First-principles data

Compound	System	Functional	Remark	Result
interstitial H₂ in a-InGaZnO with In:Ga:Zn = 4:1:1	mean over near-void sites	HSE06 + transition-state theory with r2SCAN prefactors	a learned potential made the glass; not checked against measurements	log₁₀(k/s⁻¹), H₂ to M–H + hydroxyl via the lowest barrier, charge state 0, 100 °C 6.2; log₁₀(k/s⁻¹), H₂ to M–H + hydroxyl via the lowest barrier, charge state 0, 250 °C 7.9; log₁₀(k/s⁻¹), H₂ to M–H + hydroxyl via the lowest barrier, charge state 0, 400 °C 8.8
an O vacancy holding two H in amorphous InGaZnO4 of low density (5.53 g/cm³)	mean over sites	r2SCAN + transition-state theory	a learned potential made the glass; not checked against measurements	log10 k, k in s⁻¹, for the lowest-barrier conversion of two H on metals into one H on metal and one hydroxyl, charge state 0, 100 °C -5.8; log10 k, k in s⁻¹, for the lowest-barrier conversion of two H on metals into one H on metal and one hydroxyl, charge state 0, 250 °C -0.4; log10 k, k in s⁻¹, for the lowest-barrier conversion of two H on metals into one H on metal and one hydroxyl, charge state 0, 400 °C 2.7
two H at a single O vacancy site in amorphous In Zn oxide with In and Zn in the atomic ratio 1:1	averaged over sites	DD-PBE0 + transition-state theory with r2SCAN prefactors	a learned potential made the glass; not checked against measurements; a larger cell would probably lower r2SCAN's barrier at most sites	log10 of the lowest-barrier hop rate per second, two H on metals → H₂, charge 0, 100 °C -3.7; log10 of the lowest-barrier hop rate per second, two H on metals → H₂, charge 0, 250 °C 1.1; log10 of the lowest-barrier hop rate per second, two H on metals → H₂, charge 0, 400 °C 3.7
interstitial H₂ molecule in a-InGaO with In:Ga = 2:1	mean over near-void sites	r2SCAN + transition-state theory	a learned potential made the glass; not checked against measurements	log10(Γ/s⁻¹) for H₂ site-to-site hopping via the lowest barrier, q = 0, T = 100 °C -5.1; log10(Γ/s⁻¹) for H₂ site-to-site hopping via the lowest barrier, q = 0, T = 250 °C -0.1; log10(Γ/s⁻¹) for H₂ site-to-site hopping via the lowest barrier, q = 0, T = 400 °C 2.7
single hydrogen atom at an oxygen vacancy site in amorphous In-Ga-Zn oxide, cation ratio In:Ga:Zn = 1:3:2	averaged over sites	r2SCAN + transition-state theory	a learned potential made the glass; not checked against measurements	log10(rate/s⁻¹) at T = 100 °C, hydroxyl formation from H bound to metal, lowest-barrier hop, defect charge +1 -1.8; log10(rate/s⁻¹) at T = 250 °C, hydroxyl formation from H bound to metal, lowest-barrier hop, defect charge +1 2.5; log10(rate/s⁻¹) at T = 400 °C, hydroxyl formation from H bound to metal, lowest-barrier hop, defect charge +1 4.9
an O vacancy holding two H in amorphous Ga-Zn oxide (Ga:Zn = 5:1)	mean over sites	DD-PBE0 + transition-state theory with r2SCAN prefactors	a learned potential made the glass; not checked against measurements	log10(k/s⁻¹) of the lowest-barrier metal-to-metal H hop at 100 °C, q = 0 0.7; log10(k/s⁻¹) of the lowest-barrier metal-to-metal H hop at 250 °C, q = 0 4.2; log10(k/s⁻¹) of the lowest-barrier metal-to-metal H hop at 400 °C, q = 0 6.1
a-In-Ga-O (In:Ga = 3:1) containing an H_i defect	averaged over sites	DD-PBE0 + transition-state theory with r2SCAN prefactors	a learned potential made the glass; not checked against measurements	log10(rate/s⁻¹) at T = 100 °C, Grotthuss-type proton hop from O to O with the lowest barrier, charge +1 6.7; log10(rate/s⁻¹) at T = 250 °C, Grotthuss-type proton hop from O to O with the lowest barrier, charge +1 8.2; log10(rate/s⁻¹) at T = 400 °C, Grotthuss-type proton hop from O to O with the lowest barrier, charge +1 9.3
V_O+H complex in a-InGaO with In:Ga = 1:2	averaged over sites	HSE06 + transition-state theory with r2SCAN prefactors	a learned potential made the glass; not checked against measurements	log10(k/s⁻¹) of the lowest-barrier metal-to-metal H hop at 100 °C, q = +1 -5.7; log10(k/s⁻¹) of the lowest-barrier metal-to-metal H hop at 250 °C, q = +1 -0.3; log10(k/s⁻¹) of the lowest-barrier metal-to-metal H hop at 400 °C, q = +1 2.7
interstitial H₂ in a-InGaZnO with In:Ga:Zn = 5:1:6	mean over near-void sites	r2SCAN + transition-state theory	a learned potential made the glass; not checked against measurements	log10(Γ/s⁻¹) for H₂ site-to-site hopping via the lowest barrier, q = 0, T = 100 °C -0.7; log10(Γ/s⁻¹) for H₂ site-to-site hopping via the lowest barrier, q = 0, T = 250 °C 3.1; log10(Γ/s⁻¹) for H₂ site-to-site hopping via the lowest barrier, q = 0, T = 400 °C 5.2
doubly H-occupied O vacancy in amorphous indium gallium zinc oxide (In:Ga:Zn = 3:2:1)	averaged over sites	r2SCAN + transition-state theory	a learned potential made the glass; not checked against measurements; in r2SCAN it would probably ionise first at some sites	log10 k, k in s⁻¹, for the lowest-barrier conversion of two H on metals into one H on metal and one hydroxyl, charge state 0, 100 °C -3.1; log10 k, k in s⁻¹, for the lowest-barrier conversion of two H on metals into one H on metal and one hydroxyl, charge state 0, 250 °C 1.5; log10 k, k in s⁻¹, for the lowest-barrier conversion of two H on metals into one H on metal and one hydroxyl, charge state 0, 400 °C 4.1
V_O+H complex in a-GaZnO with Ga:Zn = 1:2	averaged over sites	DD-PBE0 + transition-state theory with r2SCAN prefactors	a learned potential made the glass; not checked against measurements	log10(rate/s⁻¹) at T = 100 °C, hydroxyl formation from H bound to metal, lowest-barrier hop, defect charge +1 -4.4; log10(rate/s⁻¹) at T = 250 °C, hydroxyl formation from H bound to metal, lowest-barrier hop, defect charge +1 0.6; log10(rate/s⁻¹) at T = 400 °C, hydroxyl formation from H bound to metal, lowest-barrier hop, defect charge +1 3.4
an O vacancy in amorphous In-Ga-Zn oxide (In:Ga:Zn = 5:1:3)	mean over sites	r2SCAN + transition-state theory	a learned potential made the glass; not checked against measurements	log10 of the vacancy jump rate in Hz at 100 °C, lowest-barrier jump, charge state +2 3.9; log10 of the vacancy jump rate in Hz at 250 °C, lowest-barrier jump, charge state +2 6.5; log10 of the vacancy jump rate in Hz at 400 °C, lowest-barrier jump, charge state +2 7.9
interstitial H₂ in a-InGaZnO with In:Ga:Zn = 3:1:1	mean over near-void sites	HSE06 (relaxed in HSE06) + transition-state theory with r2SCAN prefactors	a learned potential made the glass; not checked against measurements	log₁₀(k/s⁻¹), H₂ to M–H + hydroxyl via the lowest barrier, charge state 0, 100 °C 5.6; log₁₀(k/s⁻¹), H₂ to M–H + hydroxyl via the lowest barrier, charge state 0, 250 °C 7.5; log₁₀(k/s⁻¹), H₂ to M–H + hydroxyl via the lowest barrier, charge state 0, 400 °C 8.5
two H at a single O vacancy site in amorphous In Zn oxide with In and Zn in the atomic ratio 1:2	averaged over sites	HSE06 (relaxed in HSE06) + transition-state theory with r2SCAN prefactors	a learned potential made the glass; not checked against measurements; a larger cell would probably lower r2SCAN's barrier at some sites	log10 of the lowest-barrier hop rate per second, two H on metals → H₂, charge 0, 100 °C -2.2; log10 of the lowest-barrier hop rate per second, two H on metals → H₂, charge 0, 250 °C 2.2; log10 of the lowest-barrier hop rate per second, two H on metals → H₂, charge 0, 400 °C 4.7
doubly H-occupied O vacancy in amorphous indium gallium zinc oxide (In:Ga:Zn = 2:1:3)	averaged over sites	HSE06 + transition-state theory with r2SCAN prefactors	a learned potential made the glass; not checked against measurements; a larger cell would probably lower r2SCAN's barrier at some sites	log10 k, k in s⁻¹, for the lowest-barrier conversion of two H on metals into one H on metal and one hydroxyl, charge state 0, 100 °C -0.7; log10 k, k in s⁻¹, for the lowest-barrier conversion of two H on metals into one H on metal and one hydroxyl, charge state 0, 250 °C 3.2; log10 k, k in s⁻¹, for the lowest-barrier conversion of two H on metals into one H on metal and one hydroxyl, charge state 0, 400 °C 5.4
an interstitial H2 molecule in amorphous In-Zn oxide (In:Zn = 1:3)	mean over sites beside voids	r2SCAN + transition-state theory	a learned potential made the glass; not checked against measurements	log₁₀(k/s⁻¹), H₂ to M–H + hydroxyl via the lowest barrier, charge state 0, 100 °C 7.9; log₁₀(k/s⁻¹), H₂ to M–H + hydroxyl via the lowest barrier, charge state 0, 250 °C 9.1; log₁₀(k/s⁻¹), H₂ to M–H + hydroxyl via the lowest barrier, charge state 0, 400 °C 9.8
an O vacancy holding one H in amorphous Ga-Zn oxide (Ga:Zn = 1:5)	mean over sites	r2SCAN + transition-state theory	a learned potential made the glass; not checked against measurements	log10(k/s⁻¹) of the lowest-barrier metal-to-metal H hop at 100 °C, q = +1 -5.2; log10(k/s⁻¹) of the lowest-barrier metal-to-metal H hop at 250 °C, q = +1 0.1; log10(k/s⁻¹) of the lowest-barrier metal-to-metal H hop at 400 °C, q = +1 3.1
vacant O site in amorphous In–Zn oxide (In:Zn = 5:1)	averaged over sites	HISS + transition-state theory with r2SCAN prefactors	a learned potential made the glass; not checked against measurements	log10 of the vacancy jump rate in Hz at 100 °C, lowest-barrier jump, charge state +2 4.9; log10 of the vacancy jump rate in Hz at 250 °C, lowest-barrier jump, charge state +2 7.0; log10 of the vacancy jump rate in Hz at 400 °C, lowest-barrier jump, charge state +2 8.3
two H at a single O vacancy site in amorphous In Ga oxide with In and Ga in the atomic ratio 1:5	averaged over sites	HSE06 (relaxed in HSE06) + transition-state theory with r2SCAN prefactors	a learned potential made the glass; not checked against measurements	log10 k, k in s⁻¹, for the lowest-barrier conversion of two H on metals into one H on metal and one hydroxyl, charge state 0, 100 °C -1.6; log10 k, k in s⁻¹, for the lowest-barrier conversion of two H on metals into one H on metal and one hydroxyl, charge state 0, 250 °C 2.5; log10 k, k in s⁻¹, for the lowest-barrier conversion of two H on metals into one H on metal and one hydroxyl, charge state 0, 400 °C 4.9
single hydrogen atom at an oxygen vacancy site in amorphous In-Sn-Zn oxide, cation ratio In:Sn:Zn = 3:1:2	averaged over sites	r2SCAN + transition-state theory	a learned potential made the glass; not checked against measurements; in r2SCAN it would probably ionise first at some sites	log10(rate/s⁻¹) at T = 100 °C, hydroxyl formation from H bound to metal, lowest-barrier hop, defect charge +1 -0.3; log10(rate/s⁻¹) at T = 250 °C, hydroxyl formation from H bound to metal, lowest-barrier hop, defect charge +1 3.5; log10(rate/s⁻¹) at T = 400 °C, hydroxyl formation from H bound to metal, lowest-barrier hop, defect charge +1 5.7
vacant O site in amorphous In–Ga oxide (In:Ga = 1:1)	averaged over sites	HISS + transition-state theory with r2SCAN prefactors	a learned potential made the glass; not checked against measurements	log10 of the vacancy jump rate in Hz at 100 °C, lowest-barrier jump, charge state +2 1.9; log10 of the vacancy jump rate in Hz at 250 °C, lowest-barrier jump, charge state +2 5.2; log10 of the vacancy jump rate in Hz at 400 °C, lowest-barrier jump, charge state +2 7.0